{"formula": "FeAl2", "sg": "Fd-3m", "case": "neutral Al vacancy (12-fold site), 24-atom cell", "xc": "HSE06", "average DOS within approximately ±0.4 eV of the Fermi level [states/eV per atom]": 0.392}
{"formula": "Ni5GeSi", "sg": "P4/mmm", "case": "gallium replacing germanium, 1 in 4", "xc": "r²SCAN", "average DOS within approximately ±0.4 eV of the Fermi level [states/eV per atom]": 0.614}
{"formula": "In3PtIr2Mg3", "sg": "P-62m", "xc": "OFR2", "average DOS within approximately ±0.4 eV of the Fermi level [states/eV per atom]": 0.426}
{"formula": "Sc5Ge3", "sg": "P63/mcm", "case": "Ag substituting for Sc (15-fold site), 1 in 20", "xc": "GGA-PBEsol", "average DOS within approximately ±0.4 eV of the Fermi level [states/eV per atom]": 0.682}
{"formula": "GaCr2C MAX phase", "case": "magnesium replacing gallium, 1 in 8", "xc": "r²SCAN", "average DOS within approximately ±0.4 eV of the Fermi level [states/eV per atom]": 0.777}
{"formula": "cubic perovskite NbBaO3", "case": "lanthanum replacing niobium, 1 in 7", "xc": "optB88-vdW", "average DOS within approximately ±0.4 eV of the Fermi level [states/eV per atom]": 0.233}
{"formula": "W3TaS2Se6", "sg": "Pmm2", "case": "chlorine replacing selenium (site 1 of 3), 1 in 12", "xc": "optB88-vdW", "average DOS within approximately ±0.4 eV of the Fermi level [states/eV per atom]": 0.273}
{"formula": "GaZn3Au4Ba2", "sg": "P-4m2", "case": "neutral interstitial hydrogen, 30-atom cell", "xc": "HSE12s", "average DOS within approximately ±0.4 eV of the Fermi level [states/eV per atom]": 0.385}
{"formula": "B20 NiSi", "sg": "P213", "case": "W substituting for Si, 1 in 16", "xc": "r²SCAN", "average DOS within approximately ±0.4 eV of the Fermi level [states/eV per atom]": 0.391}
{"formula": "Ir3Zr5", "sg": "P6_3/mcm", "case": "hafnium replacing zirconium (8-fold site), 1 in 20", "xc": "MS-PBEl", "average DOS within approximately ±0.4 eV of the Fermi level [states/eV per atom]": 0.851}
{"formula": "Ni3Fe2V", "sg": "P4/mmm", "xc": "GGA-PBEsol", "average DOS within approximately ±0.4 eV of the Fermi level [states/eV per atom]": 0.894, "spin polarization around the Fermi energy [%]": -12.52, "largest atomic spin magnetic moment [μB]": 2.475}
{"formula": "BiPtCa4O", "sg": "I4mm", "case": "neutral vacancy on the oxygen sublattice, 35-atom cell", "xc": "r2SCAN+D3(BJ)", "average DOS within approximately ±0.4 eV of the Fermi level [states/eV per atom]": 0.359}
{"formula": "CuSbF6", "sg": "P-31c", "case": "cadmium replacing copper, 1 in 6", "xc": "LDA", "average DOS within approximately ±0.4 eV of the Fermi level [states/eV per atom]": 0.169}
{"formula": "Ni5Ti", "sg": "Cmmm", "xc": "HSE06", "average DOS within approximately ±0.4 eV of the Fermi level [states/eV per atom]": 0.572}
{"formula": "YLaMg4", "sg": "F-43m", "xc": "LDA", "average DOS within approximately ±0.4 eV of the Fermi level [states/eV per atom]": 1.057}
{"formula": "Bi2YbO4I", "sg": "P4/mmm", "xc": "GAM", "average DOS within approximately ±0.4 eV of the Fermi level [states/eV per atom]": 0.617}